DFT results

## Ga5FeSc (space group P4/mmm)
r2SCAN+SOC results
m_orb(Fe) for M ∥ c: 0.044 Bohr magnetons
m_L(Fe) with spins along the a direction: 0.053 Bohr magnetons

## AlFeF6 (space group P-31c)
r2SCAN+SOC results
m_orb(Fe) for M ∥ c: 0.010 Bohr magnetons
Fe orbital moment for magnetization along [1 −1 0]: 0.011 Bohr magnetons

## Pt4Mn (space group I4/m)
r2SCAN+SOC results
orbital magnetic moment of manganese with spins along [0.77 1 0]: 0.034 Bohr magnetons
orbital magnetic moment of platinum with spins along [0.77 1 0]: 0.009 Bohr magnetons
m_orb(Mn) for M ∥ c: 0.037 Bohr magnetons

## CsMnBr2Cl (space group P4/mmm)
r2SCAN+SOC results
m_orb(Mn) for M ∥ c: 0.015 Bohr magnetons
m_L(Mn) with spins along the a direction: 0.008 Bohr magnetons

## Fe4Ta3Ti (space group P4/mmm)
r2SCAN+SOC results
Ti orbital moment for magnetization along [110]: -0.025 Bohr magnetons

## Hf5TaFe4 (space group P4/mmm)
r2SCAN+SOC results
m_orb(Ta) for M ∥ c: -0.028 Bohr magnetons
m_L(Ta) with spins along the a direction: -0.011 Bohr magnetons

## YFe12B6 (space group R-3m)
r2SCAN+SOC results
m_orb(Y) for M ∥ c: -0.010 Bohr magnetons
m_orb(B) for M ∥ c: -0.002 Bohr magnetons
m_L(Y) with spins along the a direction: -0.017 Bohr magnetons
m_L(B) with spins along the a direction: -0.003 Bohr magnetons

## Al2PtCoFe2Ti2 (space group P-4m2)
r2SCAN+SOC results
Co orbital moment for magnetization along [110]: 0.036 Bohr magnetons
Pt orbital moment for magnetization along [110]: 0.011 Bohr magnetons
m_orb(Co) for M ∥ c: 0.034 Bohr magnetons
m_orb(Pt) for M ∥ c: 0.011 Bohr magnetons